First-principles data

clean W(110), (cyclopentadienyl)trimethoxohafnium adsorbed on a full inhibitor layer of acetylacetone (enol) (bound by Hacac → C5H7O2* + ½ H2; 2.7 per nm²), lateral cell area: 1.48 nm² / r²SCAN+rVV10 / shortest Hf–H distance between the molecule and an inhibitor (Hf in the molecule, H in the inhibitor) 2.91 Å / vertical distance of the precursor's Hf above the undisturbed layer's highest heavy atom 3.4 Å / sum of the Bader net atomic charges over the adsorbed molecule 0.00 e
clean Mo(110), HfCl4 adsorbed on a full inhibitor layer of (dimethylamino)trimethylsilane (bound by SiMe3(NMe2) → SiC5H14N* + ½ H2; 2.0 per nm²), lateral cell area: 1.54 nm² / r²SCAN+rVV10 (remark: it binds more strongly between the inhibitors) / shortest Hf–H distance between the molecule and an inhibitor (Hf in the molecule, H in the inhibitor) 3.00 Å / vertical distance of the precursor's Hf above the undisturbed layer's highest heavy atom 1.6 Å / sum of the Bader net atomic charges over the adsorbed molecule -0.05 e
bare Ru(0001), HfCl4 adsorbed on a full inhibitor layer of hexanethiol (bound by HexSH → C6H13S* + ½ H2; 5.7 per nm²), 1.57 nm² cell / r²SCAN+rVV10 / shortest Hf–H distance between the molecule and an inhibitor (Hf in the molecule, H in the inhibitor) 2.81 Å / vertical distance of the precursor's Hf above the undisturbed layer's highest heavy atom 3.6 Å / sum of the Bader net atomic charges over the adsorbed molecule -0.04 e
bare Cu(111), tetrakis(dimethylamido)hafnium adsorbed on a full inhibitor layer of 1,3-dimethylimidazol-2-ylidene (bound by IMe → C5H7N2* + ½ H2; 3.4 per nm²), 1.48 nm² cell / r²SCAN+rVV10 / shortest Hf–H distance between the molecule and an inhibitor (Hf in the molecule, H in the inhibitor) 3.15 Å / vertical distance of the precursor's Hf above the undisturbed layer's highest heavy atom 3.1 Å / sum of the Bader net atomic charges over the adsorbed molecule -0.01 e
bare NiAl(110) surface, tetrakis(dimethylamido)hafnium adsorbed on a full inhibitor layer of aniline (bound by aniline → C6H6N* + ½ H2; 4.3 per nm²), lateral cell area: 0.92 nm² / r²SCAN+rVV10 / shortest Hf–H distance between the molecule and an inhibitor (Hf in the molecule, H in the inhibitor) 3.40 Å / vertical distance of the precursor's Hf above the undisturbed layer's highest heavy atom 3.4 Å / sum of the Bader net atomic charges over the adsorbed molecule 0.01 e
bare TiN(100) surface, HfCl4 adsorbed on a full inhibitor layer of pyridine (bound by pyridine → C5H4N* + ½ H2; 4.5 per nm²), lateral cell area: 1.78 nm² / r²SCAN+rVV10 / shortest Hf–H distance between the molecule and an inhibitor (Hf in the molecule, H in the inhibitor) 2.91 Å / vertical distance of the precursor's Hf above the undisturbed layer's highest heavy atom 2.8 Å / sum of the Bader net atomic charges over the adsorbed molecule -0.10 e
a-SiO2 with a surface OH coverage of 4.1 per nm², (cyclopentadienyl)trimethoxohafnium adsorbed on a full inhibitor layer of (dimethylamino)trimethylsilane (bound by SiMe3(NMe2) + H* → SiC3H9* + C2H7N; 2.8 per nm²), lateral cell area: 1.45 nm² / r²SCAN+rVV10 (remark: one patch of a glass that a learned potential made; the slab has a lower form) / shortest Hf–H distance between the molecule and an inhibitor (Hf in the molecule, H in the inhibitor) 3.30 Å / vertical distance of the precursor's Hf above the undisturbed layer's highest heavy atom 1.0 Å / sum of the Bader net atomic charges over the adsorbed molecule -0.01 e
Cu2O(100) with a bridging OH density of 5.6 nm⁻², as a model of the native oxide on Cu, HfCl4 adsorbed on a full inhibitor layer of ethanol (bound by EtOH + OH* → C2H5O* + H2O; 5.6 per nm²), lateral cell area: 1.43 nm² / r²SCAN+rVV10 / shortest Hf–H distance between the molecule and an inhibitor (Hf in the molecule, H in the inhibitor) 2.79 Å / vertical distance of the precursor's Hf above the undisturbed layer's highest heavy atom 3.4 Å / sum of the Bader net atomic charges over the adsorbed molecule 0.00 e